Calculated properties

When a neutral Mo interstitial in SiMoN2 [P3m1] (36-atom cell, from the pure elements) is calculated with MACE-MPA-0 (machine-learned potential), the formation energy E_f is 3.55 eV.
We ran PET-OMat-S (machine-learned potential) on a neutral N vacancy defect (site 2 of 2) in Ti4CN3 [P-3m1, no. 164] (32-atom supercell, referenced to the pure elements) and found that its formation energy E_f is 3.01 eV.